Calculated properties

We ran r2SCAN+rVV10 on tetragonal (P42/nmc) HfO2 with Y on 12.5% of the cation sites and compensating vacancies on 3.12% of the O sites (clamped to the polar phase's (111) plane at -2% biaxial strain, in its own lowest orientation, one quasi-random Hf28Y4O62 cell) (remark: not checked against measurements; the tetragonal cell is distorted, and is tetragonal only on average) and found that its mean optical dielectric constant is 4.64.
When polar orthorhombic (Pca21) Hf0.5Zr0.5O2 with Al on 3.12% of the cation sites and P on 3.12% of the cation sites (stress-free, one quasi-random Hf15Zr15AlPO64 cell) is calculated with HSE06 hybrid DFT (remark: not checked against measurements), the mean optical dielectric constant is 4.42.